DFT results

Calculations on Zr₃Ac₂O₉ (space group #51) with r²SCAN, of the electrons alone, at long wavelengths yield a refractive index n of 2.084 and a Δn of 0.021. Calculations on In2Te2BrCl (space group Pm) with HSE06 yield a computed minimum direct band gap of 2.42 eV. Calculations on NbCsB₂O₆ (space group #31) with HSE06 yield a computed minimum direct band gap of 5.08 eV. Calculations on ZnAl2As4 (space group C2/c) with r²SCAN yield a calculated density of 4.26 g cm⁻³ and a cohesive energy per atom of 3.28 eV atom⁻¹.